At the DFT-HSE06 level, CsIr(SO4)2 (space group P-1) shows a formation energy of -1.4 eV/atom.

According to DFT-r2SCAN, LiCuAl2 (space group Fm-3m) has a formation energy of -0.2 eV/atom.